Computed values

Experiment gives SrO (Fm-3m) a cohesive energy of 239.8 kcal/mol (atomization energy per formula unit). Experiment gives SrO (rock-salt, Fm-3m) a density of 5.1 g/cm³. At the r2SCAN level, SrO (strontium oxide) [P63/mmc, no. 194] shows a crystal density of 5.02 g/cm^3, a ΔE vs. competing phases of 25 meV per atom and a cohesive energy per atom of 5.27 eV/atom.

At the PBEsol level, ZnCa3O [Pm-3m, no. 221] shows a total magnetic moment per atom of 0.00 μB/atom.

At the r2SCAN+rVV10 level, a (0001) slab of LiTlBaMgMoO12P2 [P-3, no. 147] shows an ionisation energy I at the semilocal level of 9.42 eV and an E_vac − E_CBM (semilocal DFT) of 6.19 eV.

According to r2SCAN, Li2MoO4 (lithium molybdate) [R-3, no. 148] has a shear elastic modulus of 18 GPa and a Young's modulus E of 48 GPa.

At the r2SCAN level, a (001) slab of Cd2Ag2P3S9 [C2, no. 5] shows a γ_surf of 0.04 J/m2.

According to r2SCAN, Os6Th2Sr2NaSi6 [I4/mmm, no. 139] has an average surface energy of the equilibrium crystal shape of 0.66 J/m2, a fraction of the Wulff shape covered by the predominant {hkl} family of 74 %, an ECS flatness of 5.3, an elongation ratio of the Wulff shape of 1, a sphericity of the Wulff shape of 0.61 and a 5 nm particle formation energy of -0.482 eV/atom.

According to r2SCAN, CrCo2Ge [Fm-3m, no. 225] has a largest atomic magnetic moment of 2.16 μB, a spontaneous magnetization of 1.01 T, a spin polarization ratio at the Fermi energy (absolute value) of 98 % and a ferromagnetic stabilization energy relative to the lowest competing magnetic order of 96 meV per magnetic atom.

At the r2SCAN+U level, double perovskite WMgLaNaO6 [P21, no. 4] shows a ΔEf of -2.91 eV/atom.

At the PBEsol level, the (101) surface of CaIrSi [Pnma] shows a WF of 2.49 eV.

According to r2SCAN, a (001) slab of Mg3Y4Si2 [Amm2, no. 38] has a γ_surf of 0.87 J/m2.

According to an estimate of Ce³⁺'s light (r2SCAN+U ΔSCF and a learned potential's force constants), Sr-åkermanite (Sr2MgSi2O7) [P-421m] has an estimated Stokes shift for trivalent cerium of 0.19 eV and an estimated FWHM of each of the two Ce³⁺ emission bands at 300 K of 178 meV.

At the r2SCAN level, Hf13Ca6N19 [R-3, no. 148] shows a crystal density of 10.05 g/cm^3, a ΔE vs. competing phases of 66 meV per atom, a cohesive energy per atom of 6.70 eV/atom and a total DOS at the Fermi energy of 0.19 per eV per atom.

At the r2SCANh level, Sn7CuSr8O24 [P-1, no. 2] shows an average volume per atom of 12.9 Å³/atom.

According to HSE06, Al6Ba4O12Te [I-43m, no. 217] has a calculated smallest valence-to-conduction band separation at the same k-point of 3.71 eV.

According to r2SCAN, CsNaSbClF6 [Cmc21] has an average volume per atom of 17.7 Å³/atom.

At the r2SCAN level, In2SeS2 [P-3m1] shows a ΔEf of -0.71 eV/atom.

According to r2SCAN+rVV10, CuZn6AlSe8 [F-43m] has an incompressibility of 68 GPa.

According to HSE06, Rb11La8Ta12O48H [P1, no. 1] has a calculated smallest valence-to-conduction band separation at the same k-point of 5.96 eV, a calculated energy gap including spin-orbit interaction of 5.92 eV, a crystal density of 5.52 g/cm^3 and a ΔE vs. competing phases of 54 meV per atom.

At the r2SCAN+D4 level, TaCu2S4 [I-42m, no. 121] shows an average volume per atom of 21.7 Å³/atom.

At the the study of a defect in DD-RSH-CAM (with r2SCAN+rVV10's lattice and size correction) level, interstitial H in BeTe [F-43m] shows a donor level below the CBM (DD-RSH-CAM) of 1.88 eV, a defect acceptor level above the VBM (DD-RSH-CAM) of 1.04 eV, a distance of the deepest charge transition level from the closer band edge, calculated with DD-RSH-CAM of 1.04 eV and a DD-RSH-CAM formation energy of H_i⁺ at the VBM referenced to H2 gas of 1.43 eV.

At the r2SCAN+rVV10 level, N2Se2S2CF3O3 [P21/c, no. 14] shows a crystal density of 3.10 g/cm^3, a ΔE vs. competing phases of 261 meV per atom and a cohesive energy per atom of 3.84 eV/atom.

According to r2SCAN+rVV10, BeZn4HgTe6 [C222, no. 21] has a ΔEf of -0.45 eV/atom.

At the r2SCAN level, Zr3GeO8 [P-43m, no. 215] shows a calculated energy gap of 4.52 eV.

At the r2SCAN level, SnPbSr2Te4 [R-3m, no. 166] shows a ΔEf of -1.17 eV/atom.